When trigonal In₂MoO₆ (No. 162) is calculated with r2SCAN meta-GGA, the theoretical smallest direct gap is 2.388 eV.
When hexagonal Ta₂Nb₃N₅ (No. 187) is calculated with DFT (PBE) (remark: doubtful), the mean density of states in a window of roughly ±0.2 eV centred on E_F is 0.081 states/eV per atom.
We ran GFN1-xTB (tight binding) on monoclinic Ge₅Si₉ (No. 8) (shear strain of +3.6% between the [001] and [010] directions) (remark: doubtful: the gap is so narrow that the bands may be inverted) and found that its electron band mass is 0.33 m0.
When tetragonal CaVS₃ (No. 99) (ISPIN = 1) is calculated with DFT (PBEsol) (remark: doubtful: it includes the strain energy of another functional's geometry), the total energy referenced to the ferromagnetically initialised calculation is 114.5 meV per V atom.
We ran r2SCAN meta-GGA on rhombohedral NiHfO₃ (No. 148) (remark: doubtful) and found that its directionally averaged hole effective mass (harmonic mean) is 4.761 m0.
We ran vdW-DF-C09 on tetragonal ZnCu₂SnO₄ (No. 99) and found that its V/N is 12.6 Å3/atom.
When cubic Sr₂HfFeO₆ (No. 225) (-1.6% equibiaxial strain in (001)) is calculated with SevenNet-0 (machine-learned potential), the V/N is 12.9 Å3/atom.
We ran DFT (PBEsol) on a freestanding sheet of TiSn₂S₆ and found that its unit-cell parameter a is 3.552 angstrom, its unit cell dimension b is 18.69 angstrom, its mean distance to the closest neighbouring atom is 2.490 angstrom, its separation of the outermost nuclei along the surface normal is 2.959 angstrom, its shortest Ti–neighbor distance in the first coordination shell is 2.442 angstrom and its distance from titanium to the furthest atom in its first coordination sphere is 2.466 angstrom.